First-principles data

Q: What does r2SCAN meta-GGA give for orthorhombic VCuSi [#62]?
A: The net magnetization is 0.60 μB/atom.

Task: estimate the r2SCAN meta-GGA result for hexagonal Zr7B3 [#186].
Answer: V/N 17.7 Å³/atom